crystal	space group	case	functional	remark	result
ZrTaCr2O8	Cmmm	neutral O vacancy (next to 2 Cr and 1 Zr), 24-atom cell	MGGAC	-	density of states within about 0.4 eV of the Fermi energy 0.002 states/eV per atom; net spin magnetisation per cell 12 μ_B; largest atomic spin magnetic moment 2.850 μ_B
ScIr2NiB	#123	neutral Sc-site vacancy, 30-atom simulation cell	HSE06	doubtful: the average over energy may be far from the value at the Fermi level itself, and can even change the other way	density of states within about 0.4 eV of the Fermi energy 0.456 states/eV per atom
Sr2Au3CuGa4	#21	neutral native Cu interstitial, 30-atom simulation cell	HSE06	-	density of states within about 0.4 eV of the Fermi energy 0.341 states/eV per atom
LiCu3MnSe4	#215	neutral Li-site vacancy, 36-atom simulation cell	PBEsol	-	density of states within about 0.4 eV of the Fermi energy 0.439 states/eV per atom; spin polarization near EF 82.80 %; net spin magnetisation per cell 11 μ_B; largest atomic spin magnetic moment 2.905 μ_B